Simulation summary

[HISS] Si dangling bond back-bonded to two O atoms and one Si atom near the SiO₂/Si₀.₇₅Ge₀.₂₅(110) interface (Si₀.₇₅Ge₀.₂₅ strained to Si), 1.4 Å into the amorphous SiO2 from interface 1, total charge 0, reaction: Si• + NH3 → Si-NH2 + H (remark: one path at one site in one model; the released atom ends up bonded, not free; an end point may not be fully relaxed; more than one step, with one saddle converged; not checked against measurements): ETS − E(DB⁰) − E(NH₃, gas) = 0.57 eV
[HSE06 on r2SCAN geometries] amorphous InGaZnO4 of low density (5.24 g/cm³), H atom (neighbours Ga at 1.57 Å (which has 3 O); nearest O at 2.75 and 2.81 Å) at an O vacancy holding one H (charge 0; as H on metal; the missing O was bonded to 2 Ga and 2 Zn; nearest metals Ga at 1.7 Å, Zn at 2.5 Å, Ga at 2.9 Å, In at 3.3 Å and Zn at 3.5 Å) (remark: not checked against measurements; a learned potential made the glass; this form is never the stable one in HSE06): A_iso(¹H) = 12.8 MHz, A_min(¹H) (hyperfine principal value of smallest magnitude) = 10.0 MHz, intermediate-magnitude principal value of the ¹H hyperfine tensor = 10.2 MHz, principal ¹H hyperfine coupling constant of greatest magnitude = 18.3 MHz
[r²SCAN] aluminum-doped R3m InGaZnO₄ with a dopant concentration of 3.1×10²¹ cm⁻³ (25% of the zinc sites), ordered uncharged dopants in a crystal with separate gallium and zinc layers, r2SCAN-optimized lattice of the undoped material, spin-orbit effects ignored (remark: not checked against measurements): Fermi energy measured from the bottom of the conduction band in the dopant-free host with as many added electrons and a uniform neutralizing background = 1.997 eV
[RPBE] 3-atom Pd cluster on the Cu(111) surface, best structure from the search, no reaction with the substrate (remark: the same calculation in r2SCAN+rVV10 missed its lab check; this method wrongly makes the bulk metal magnetic): E_form per atom (vs. bulk metal) = 0.36 eV
[optB88-vdW//rev-vdW-DF2] decomposition of adsorbed CNH₂ to adsorbed NH₂ and adsorbed atomic carbon over the Ni-terminated (100) surface of δ-Ni₂Si (lattice constants b < a < c) (remark: not checked against measurements): reaction energy for separately adsorbed reactants and products = -0.03 eV
[GGA-PBEsol] α-cristobalite SiO₂(101) slab bearing 4.9 single silanols (≡Si-OH) per square nanometer of surface, band of the O-H stretch of OH bonded to Si (2 modes per cell) at the reacting site before the step O-H* + SiH3(NiPr2) → O-SiH3* + HNiPr2, lateral cell size 1.6 nm² (remark: such values missed their lab check in r2SCAN+rVV10): intensity-weighted band centre (harmonic) = 3588 cm⁻¹
[r2SCAN-D4//ωB97X-D3(BJ)] reactant complex of the gas-phase reaction Al(CH3CH(CH3)O)(CH3)2 + Si(OCH3)(OSiH3)3 → Al(OSi(OSiH3)3)(CH3CH(CH3)O)(CH3) + C2H6, singlet; second reactant: a molecular model of a methoxy group; surface modeled: silica (remark: not checked against measurements): relative enthalpy ΔH at 298 K (isolated reactants taken as zero) = -97.1 kJ/mol
[PBEsol (partly with r2SCAN force constants) + T-matrix and Boltzmann transport] 4H-SiC, cobalt dopant on a carbon site (CoC), 4H polytype, Co displaced from the quasi-cubic C site into a vacancy-interstitial-like configuration, q = -1, defect density 1e20 cm^-3, without phonon-carrier scattering, within the RTA at 300 K (remark: the same calculation in r2SCAN missed its lab check on dopants that give free carriers; the defect's scattering is probably a little low; from a small supercell, whose images affect the defect strongly): frequency at which the cumulative κL reaches 50% of its total = 2.3 THz, cutoff phonon mean free path for 50% accumulation of κ_lat = 1700 nm
[rev-vdW-DF2//r2SCAN+rVV10] fluorinated α-Al₂O₃(0001) with 10.2 F/nm², reaction Al(C2H5)2* + F* + C2H6(g) → Al(C2H5)3* + HF(g) at a top Al atom (originally bonded to 3 F and 3 O), restructured surface, 1.37 nm² supercell (remark: not checked against measurements; a state may be metastable; the starting site has a lower form; the surface has many rebuilt forms, and lower ones may exist): energy change on ligand uptake = 2.36 eV
[harmonic transition-state theory on r2SCAN+rVV10//rev-vdW-DF2] the reaction Rh(EtCp)* → Rh(cyclo[C(CHCH3)CHCHCHCH])* + H* on Rh(111) precovered with 4.0 N per nm², 1.01 nm² cell (remark: the same calculation in rev-vdW-DF2 missed its lab check on clean surfaces' barriers; the slab's lower magnetic state isn't used): base-10 logarithm of the forward reaction rate constant in s⁻¹ at 200 °C = 3.6, base-10 logarithm of the forward reaction rate constant in s⁻¹ at 300 °C = 5.1, base-10 logarithm of the forward reaction rate constant in s⁻¹ at 400 °C = 6.2, log10 of the reverse reaction rate per site in s⁻¹ at unit coverages and 300 °C = 7.4
[ωB97M-V//ωB97X-D3(BJ)] the gas-phase oxidative addition Rh(C2H4)2(acac) + SiH4 → RhH(C2H4)2(SiH3)(acac), acac: acetylacetonate (remark: this method missed its lab check on activation energies): activation enthalpy at 298 K relative to the separated reactants on the singlet surface = 24.2 kJ/mol
[LDA] ZrO₂ (polar orthorhombic Pca2₁) doped with Lu on 6.25% of the cation sublattice and charge-balanced by vacancies on 1.56% of O sites, coherently strained (111) film, 0% biaxial, disorder represented by one Zr₃₀Lu₂O₆₃ quasirandom cell, single ferroelectric domain, 1-axis long, 3-axis parallel to the fluorite-referenced polarization (remark: not checked against measurements): piezoelectric modulus e33 = -1.48 C m⁻², piezoelectric modulus e31 = -0.74 C m⁻², piezoelectric modulus e32 = -1.54 C m⁻², piezoelectric modulus e15 = -0.09 C m⁻², piezoelectric modulus e24 = 0.78 C m⁻²
[r²SCAN] TaC in Fm3̄m, germanium diffusing interstitially (remark: not checked against measurements): migration energy for three-dimensional diffusion = 3.45 eV, formation energy of the highest transition state for Ge migration, referenced to bulk Ge = 12.69 eV, ΔE (true interstitial − most stable form, on a host atom's site) = 1.22 eV, activation energy for migration as a true interstitial, with no stop on a host atom's site = 2.23 eV
[a mean-field microkinetic model on r2SCAN+rVV10//rev-vdW-DF2 (worse than guessing on published processes)] thermal atomic layer deposition of RhSi from RhCl₃, SiH₄ and H₂, in that order, on the silicon-terminated RhSi(011) surface (MnP structure, b < a < c), doses: 10 Pa for 2 s then 100 Pa for 10 s then 100 Pa for 10 s, with 5 s purges (remark: this model missed its lab check; growth from the precursor alone may be false; some by-products' volatility is assumed; saturation is unsure, as dense layers rebuild the surface; unlimited, CVD-like growth from an endless supply of gas): net growth per cycle of rhodium at a deposition temperature of 400 °C = 1200 atoms/nm², net growth per cycle of silicon at a deposition temperature of 400 °C = 1600 atoms/nm²
[PBE0-D3(BJ)//ωB97X-D3(BJ)] the gas-phase dissociative ionization e⁻ + SiMe3(SH) → SiMe2(SH)⁺ + CH3 + 2 e⁻ (remark: not checked against measurements): thermochemical onset at 0 K = 10.05 eV
[GGA-PBEsol] Mg and Hf co-doped wurtzite GaN (8.33% and 8.33% of cation sites, respectively), (0001) film, equibiaxial strain -2%, one SQS realization (Ga₄₀Mg₄Hf₄N₄₈), single polarization domain (remark: the same calculation in r2SCAN+rVV10 missed its lab check): substrate-clamped piezoelectric constant d33,f in the out-of-plane direction = 2.48 pm/V
[ωB97M-V without VV10//ωB97X-D3(BJ)] gaseous AlFI2, name: fluorodiiodoaluminium (remark: not checked against measurements): orientationally averaged static electronic polarizability = 13.7 Å^3
[HSE06 on r2SCAN+rVV10 geometries] monolayer H-MoTe2 on a polar monolayer of α-In2Se3-type Ga2S3, 1×1 on 1×1 cells, the polar layer strained to fit, the polar layer's dipole towards H-MoTe2, which lies on its fourfold side (remark: not checked against measurements): K-point valence band edge referenced to the upper vacuum level = -5.214 eV, VBM weight on layer 1 from the bottom = 0.00 %, VBM weight on layer 2 from the bottom = 100 %, K-point conduction-band minimum (CBM) measured from the upper-surface vacuum level = -3.686 eV, contribution of layer 1 from the bottom to the conduction band minimum = 0.00 %, contribution of layer 2 from the bottom to the conduction band minimum = 100 %
[transition-state theory on r2SCAN+rVV10] clean InP(001)-2×4 with mixed dimers, reaction CBr4(g) → CBr3* + Br* (dissociative adsorption; CBr3 goes to the In atom and Br to the P atom) at the two atoms of one dimer (bare In and bare P), 2.77 nm² cell (remark: this method missed its lab check on barriers): log10 of the rate in s⁻¹ per unoccupied site for gas-phase reactant at 1 Torr crossing the barrier at 400 °C = 1.3, log10 of the rate in s⁻¹ per unoccupied site for gas-phase reactant at 1 Torr crossing the barrier at 550 °C = 1.4, log10 of the rate in s⁻¹ per unoccupied site for gas-phase reactant at 1 Torr crossing the barrier at 700 °C = 1.4, log10 k (s⁻¹) for barrier crossing from the adsorbed state, 400 °C = 7.4, log10 k (s⁻¹) for barrier crossing from the adsorbed state, 550 °C = 8.3, log10 k (s⁻¹) for barrier crossing from the adsorbed state, 700 °C = 9.0
[ωB97M-V//ωB97X-D3(BJ)] gaseous GaHI⁻, anion of: hydridoiodogallium: spin degeneracy of the electronic ground state = 1
[HISS] As dangling bond (backed by one As, one Ga and one In) with added Cl near the interface of Al2O3 on As-terminated In0.5Ga0.5As(001), 0.9 Å below the upper Al₂O₃/As-terminated In₀.₅Ga₀.₅As(001) interface (interface 1), in the In₀.₅Ga₀.₅As (remark: one site in one model; the carrier is trapped on other atoms nearby; the site was built around H, so may be tight; a lower structure may be missing; a nearby site is lower; a lower state of another sort isn't counted; not checked against measurements): Eb(Cl) at constant q = 0 (vs. free Cl atom, Eb > 0 means bound) = 2.70 eV
[PBE0-D3(BJ) on r2SCAN+rVV10 geometries] hydrogenated amorphous silicon nitride (SiN:H) with 20% H (modelled as Si44N62H26), reaction Si-H + H2S → Si-SH + H2 of one molecule with one Si-H bond, at one 1.48 Å bond picked as typical, with the attacked Si bonded to 1 H and 3 N, and the leaving H to 1 Si (remark: the same calculation in r2SCAN+rVV10 missed its lab check on reaction energies; the glass is a bond-switching model): ΔE_rxn (vs. free molecule + empty glass, by-product removed to the gas phase, negative = favourable) = -0.29 eV
[PBEsol + Boltzmann transport with a constant relaxation time] YPt₂In in P6₃/mmc, DFT-r2SCAN optimised crystal structure (remark: the same calculation in r2SCAN missed its lab check on Hall coefficients for a constant mean free path; the mean Hall coefficient's sign depends on the scattering that is assumed): initial slope dρ_H/dB of the ordinary Hall resistivity for B ∥ a at 295 K (negative if electron-like) = -0.486 ×10⁻¹⁰ m³/C, weak-field ordinary Hall constant at 295 K for a c-axis field (positive if hole-like) = 2.14 ×10⁻¹⁰ m³/C, orientationally averaged weak-field ordinary Hall coefficient at 295 K = 0.390 ×10⁻¹⁰ m³/C
[r2SCAN-D4//ωB97X-D3(BJ)] the gas-phase dissociative electron attachment e⁻ + MoF5(SH) → MoF4(SH)⁻ + F (remark: not checked against measurements): thermochemical onset at 0 K = 0.86 eV
[HSE06] diamond cubic Si in Fd-3m, Re on Si's site, net spin 2 μB at charge +1 and 1 μB at charge 0 (remark: such values missed their lab check): emission FWHM at 0 K for electron capture in charge state +1 = 0.11 eV
[r2SCAN + T-matrix and Boltzmann transport] C in Fd3̄m, boron interstitial (Bᵢ), charge -1, defect conc. 1E20 cm-3, w/o free-carrier scattering (remark: this method missed its lab check on dopants that give free carriers): relative reduction in κph (300 K) = 66 %, defect-induced thermal resistivity at 300 K = 0.81 m K/kW
[a mean-field microkinetic model on r2SCAN+rVV10//rev-vdW-DF2 (worse than guessing on published processes)] thermal RhAl ALD on the Al/Rh-terminated (110) face of RhAl with RhF₆ in the first half-cycle and Al(CH₃CH(CH₂)CH₃)3 in the second, doses: 10 Pa for 2 s then 100 Pa for 10 s, with 5 s purges (remark: this model missed its lab check; saturation is unsure, as dense layers rebuild the surface; no growth of RhAl, with solid C favoured; that may be false, as this functional puts deposition too far uphill; the co-reactant alone keeps depositing its own metal; not yet steady): net growth per cycle of aluminum at a deposition temperature of 300 °C = 0.0092 atoms/nm², net growth per cycle of rhodium at a deposition temperature of 300 °C = 0.00 atoms/nm²
[r2SCAN+rVV10] (010)-oriented β-Ga₂O₃ with a hydroxylated surface (5.8 terminal and 5.8 bridging OH/nm² before exchange) on which bromine has displaced 2.9 OH/nm², lateral cell area of 1.37 nm² (remark: from a provisional projection): ICOHP_avg,before of retained Ga–O back bonds for surface Ga that ends up bonded to 1 added Br = -4.82 eV, post-modification mean ICOHP of surviving back bonds to O at surface Ga bonded to 1 added Br = -4.75 eV
[transition-state theory on rev-vdW-DF2//r2SCAN+rVV10] amorphous WO₃, OH coverage 4.1 nm⁻² (native WOx model), reaction MoF6 → MoF5* + F*, surface cell area 1.46 nm², p = 10 Pa (remark: this method missed its lab check on sticking probabilities; from a constrained structure, not a true saddle; one patch of a glass that a learned potential made; the product can fall back, so it assumes a further step that takes 1 s; with estimated vibrations): log10(r_net / s⁻¹) per site at 150 °C, competing reactions neglected = -4.5, log10(r_net / s⁻¹) per site at 250 °C, competing reactions neglected = -6.1, log10(r_net / s⁻¹) per site at 350 °C, competing reactions neglected = -7.2, log10(r_net / s⁻¹) per site at 450 °C, competing reactions neglected = -7.9
[r²SCAN] PtAl₂ in Fm3̄m, nitrogen trapped by the platinum vacancy, N in 4-fold Al coordination: nearest N–Al separation = 1.99 Å, N–vacancy distance (vacancy on the nearest ideal Pt site) = 0.95 Å
[r2SCAN+rVV10] polar o-phase (Pca21) HfO₂ containing uncompensated O vacancies at a site concentration of 3.12%, epitaxial (001) film, 0% in-plane biaxial strain, Hf₃₂O₆₂ supercell, single domain, 1 = long axis, 3 = direction of P with fluorite as reference: electronic (clamped-ion) part of the piezoelectric coefficient e33 = 0.62 C m⁻², ionic contribution to the piezoelectric coefficient e33 = -2.27 C m⁻², frozen-ion elastic constant C33 = 438 GPa
[optB86b-vdW on r2SCAN geometries] NiAl in Pm3̄m, vacancy-mediated migration of tungsten, substitutional on the Al site, paired with an Al vacancy, chemical potentials limited by the elemental phases or spontaneous vacancy formation, competing compounds neglected (remark: the same calculation in r2SCAN missed its lab check; diffusion in real samples may be far faster): activation energy of diffusion with equilibrium vacancies, Ni-rich = 2.98 eV, activation energy of diffusion with equilibrium vacancies, Al-rich = 4.05 eV